corundum-type gallium oxide, Ag in an interstitial position; DFT-HSE06; distance from the Ag atom to its nearest neighbour, O (charge +3) 2.03 Å; distance from the Ag atom to its nearest neighbour, O (charge +2) 2.10 Å; distance from the Ag atom to its nearest neighbour, O (charge +1) 2.19 Å
tetragonal HfSiO4 (hafnium silicate) (I41/amd, tetragonal), Ag in an interstitial position; DFT-r2SCAN (remark: this charge state isn't settled); distance from the Ag atom to its nearest neighbour, O (charge -3) 2.16 Å; distance from the Ag atom to its nearest neighbour, O (charge -4) 2.12 Å
ordered Hf0.5Zr0.5O2 (P21, monoclinic), Ag substituting for Hf, an ordered alloy; DFT-r2SCAN; distance from the Ag atom to its nearest neighbour, O (charge 0) 2.03 Å; displacement of the Ag atom from the lattice site (charge 0) 0.25 Å; distance from the Ag atom to its nearest neighbour, O (charge -3) 2.19 Å; displacement of the Ag atom from the lattice site (charge -3) 0.11 Å